BaZn2SiGeO7 (P21/m, No. 11); MACE-MPA-0 (machine-learned potential); atomic volume: 15.2 Å3/atom
Pd3CuO (Pm-3m, No. 221); SevenNet-0 (machine-learned potential); atomic volume: 13.4 Å3/atom
Heusler MnFe2Al; PBEsol (remark: not the ground state); atomic volume: 11.1 Å3/atom
PtAl4Ga (P4/mmm); r2SCAN+SOC; atomic volume: 17.6 Å3/atom